According to r²SCAN, one hydrogen atom at an oxygen vacancy site in amorphous InGaZnO4 with a low density of 4.75 g/cm³ (-1 charge state, H–Ga and H–In bond lengths 1.65 and 1.96 Å, shortest H···O distance 2.78 Å) (remark: a learned potential made the glass; this method's wavenumbers just missed their lab check) has a highest harmonic vibrational frequency of H of 1584 cm-1 and a net Bader charge of H of -0.45 e.